With optB88-vdW//rev-vdW-DF2, we obtain for PH3 adsorbed on Al/Cu-terminated θ-CuAl2 (101) slab (remark: the same calculation in rev-vdW-DF2 missed its lab check on binding energies) a harmonic free energy of adsorption at 10 Pa (200 °C) of 0.58 eV, a harmonic free energy of adsorption at 10 Pa (300 °C) of 0.81 eV and a harmonic free energy of adsorption at 10 Pa (400 °C) of 1.03 eV. Calculations on Al(CH3)2I/D0_23-ZrAl3(110) (Al-terminated) with r2SCAN+rVV10//rev-vdW-DF2 (remark: the same calculation in rev-vdW-DF2 missed its lab check on binding energies; some starts fell apart, so it may be short-lived) yield a harmonic free energy of adsorption at 10 Pa (200 °C) of -0.19 eV, a harmonic free energy of adsorption at 10 Pa (300 °C) of 0.10 eV and a harmonic free energy of adsorption at 10 Pa (400 °C) of 0.38 eV.